## Sr2TiTa2WO12 [P3]
DFT-HSE06 results
formation energy: -2.96 eV/atom

## Pt5Te6 [R-3m], spin-orbit: if heavy
Ziman's formula (on r2SCAN's electron-phonon coupling, with PBEsol's spin-orbit correction) results
rise of the phonon-limited resistivity with temperature at 300 K in r2SCAN, with any correction for spin-orbit coupling: 0.347 % per K

## tetragonal Zr4Si7(0 0 1) slab [P-4m2, No. 115]
DFT-r2SCAN results
surface energy: 1.83 J/m2

## tetragonal MgB2O4 [I-4, No. 82]
DFT-r2SCAN results
bulk modulus: 179 GPa

## monoclinic K6AlO3 [C2/m, No. 12], wavelength: 633, thickness: 10
DFT-r2SCAN results
yellowness b*: 71
chroma C*: 72
share of sunlight that a flat surface absorbs: 43 %
transmittance of daylight through a film 10 nm thick: 96 %
width of the hyperbolic range of photon energy: 0.00 eV
contrast of the reflectance between polarisations at 633 nm: 24 points

## orthorhombic Al2O3(1 0 1) slab [Cmc2_1, No. 36]
DFT-r2SCAN results
remark: may be polar
surface energy: 1.43 J/m2
expt.: Al2O3 (phase not stated): mean surface energy = 0.905 J/m² (face)

## triclinic K3TaNb2(BO3)6(0001) slab [P-1, No. 2], alternate slab termination
DFT-r2SCAN results
remark: may be polar
surface energy: 0.85 J/m2

## La4PtGa12 [Im-3m]
DFT-r2SCAN results
logarithmic mean energy of the phonons that couple in r2SCAN: 12.7 meV
London penetration depth without defects in r2SCAN: 65 nm
coherence length without defects in r2SCAN: 3897 nm
product of λ and the phonons' mean square energy in r2SCAN: 82 meV²